Simulation summary

| Crystal | Case | Method | Remark | Leaving-group distance d(Si–O_lg) at the attacked Si [angstrom] | Si···O separation of the attacked centre and the guest molecule's O [angstrom] | O–H distance (O from the molecule, H the transferred atom) [angstrom] | O(leaving)–H(transferred) distance [angstrom] |
|---|---|---|---|---|---|---|---|
| borophosphosilicate glass (Si28B6P4O75, B:P:Si = 3:2:14) | reaction Si-O + CH3OH → Si-OCH3 + H-O of one molecule with one Si-O bond, at one 1.66 Å bond picked for a low transition state, with the attacked Si bonded to 4 O, and the leaving O to 1 P and 1 Si at an angle of 123° to the bond, with the molecule beside it, before it reacts | r2SCAN+rVV10 | the glass is a bond-switching model; other bonds change too | 1.66 | 3.43 | 0.98 | 3.79 |